DFT results

Crystal  Space group  System  Functional  Result
monoclinic YSc₂In₂N₅  Cm  -  SevenNet-0 (machine-learned potential)  polycrystalline shear modulus in the Voigt-Reuss-Hill approximation 81.04 GPa; E_Hill 208.2 GPa; Poisson's ratio (Voigt–Reuss–Hill average) 0.285; longitudinal wave velocity of the polycrystalline aggregate 6.585 km/s; aggregate shear-wave velocity VS 3.613 km/s; Debye temperature (elastic) 512.7 K
hexagonal InAlO₃  P6₃/mmc  -0.75% (0001) biaxial strain  PBE  electron band mass 0.28 m₀